Computed values

* beta-Si3N4 (P63/m), at 9 GPa: r2SCAN meta-GGA hole mass (harmonic mean over directions) 0.994 m_e
* ordered In0.25Ga0.75Se (P3m1): DFT-LDA hole mass (harmonic mean over directions) 0.136 m_e
* InGaAl2S6 (Cm): MS2 (remark: doubtful) hole mass (harmonic mean over directions) 0.894 m_e
* Sr2LaRuO6 (R-3): vdW-DF hole mass (harmonic mean over directions) 3.954 m_e, largest spin moment on one atom 1.938 μB
* In2Ga6Se5S3 (P3m1), -1.6% uniaxial strain along [11-20]: PBE+D3(BJ) hole mass (harmonic mean over directions) 0.289 m_e, energy relative to the unstrained cell 1.706 meV/atom, uniaxial stress, positive in tension -1.352 GPa
* gamma-lithium orthoarsenate, ε_biax = +1.5% in the (001) plane: mBJ (remark: doubtful) hole mass (harmonic mean over directions) 6.155 m_e
* WMoS2Se2 (Cm): DFT-LDA hole mass (harmonic mean over directions) 0.796 m_e
* ordered Sc0.75In0.25N (Cmmm), ε_biax = -2.4% in the (001) plane: DFT-LDA hole mass (harmonic mean over directions) 0.358 m_e, energy relative to the unstrained cell 19.59 meV/atom, mean in-plane stress, positive in tension -12.17 GPa
* La2ScAlO6 (R-3): GGA-PBEsol hole mass (harmonic mean over directions) 0.980 m_e
* CsO3Cl (Pnma), ε_biax = +1.2% in the (001) plane: r2SCAN meta-GGA (remark: doubtful) hole mass (harmonic mean over directions) 5.444 m_e
* ordered Cd0.5Zn0.5Te (P-4m2), -3% biaxial strain parallel to (001), zero out-of-plane strain: revTPSS hole mass (harmonic mean over directions) 0.201 m_e, energy relative to the unstrained cell 23.18 meV/atom, mean in-plane stress, positive in tension -3.185 GPa
* W2S3Te (P3m1), -2.4% uniaxial strain along [1-100]: PBE+D3(BJ) hole mass (harmonic mean over directions) 0.836 m_e, energy relative to the unstrained cell 7.904 meV/atom, uniaxial stress, positive in tension -5.590 GPa
* Ga2AlAs3 (Cm), -1.5% uniaxial strain along [100], other dimensions held: GGA-PBE hole mass (harmonic mean over directions) 0.102 m_e, energy relative to the unstrained cell 2.171 meV/atom, uniaxial stress, positive in tension -1.920 GPa
* Cd3ZnTe2Se2 (Cmm2): DFT-LDA (remark: doubtful: the gap is so narrow that the bands may be inverted) hole mass (harmonic mean over directions) 0.073 m_e
* PbTiO3 (lead(II) titanate) (Pm-3m), same cell size and shape as PbHfO3: GGA-PBEsol (remark: doubtful) hole mass (harmonic mean over directions) 1.671 m_e
* Sr2HfSnO6 (I4/m): GGA-PBEsol (remark: doubtful) hole mass (harmonic mean over directions) 2.163 m_e